According to DFT-r2SCAN, zirconium iridium carbide (Zr₃Ir₂C₂) (space group R3̄m) has a K0 of 211 GPa.

According to r2SCAN+rVV10, La₅CTe₄ (space group I4/m) has a K0 of 60 GPa.